First-principles data

## Ni₅Pt₇ (Pmm2, #25)
r2SCAN results
sizes of spin moments (with spin-orbit coupling, Ni): 1.04 μB
net spin moment (with spin-orbit coupling): 6.49 μB per formula unit